[rev-vdW-DF2//r2SCAN+rVV10] Si(001)-2x1:Cl, neutral N atom on Si's site, 2.36 nm² surface cell (remark: r2SCAN+rVV10 missed its lab check; includes a rearrangement of the surface; other bonds change too; the dopant has lost some of that site's bonds): segregation energy from the ninth atomic layer to the top atomic layer (negative if favourable) = -0.75 eV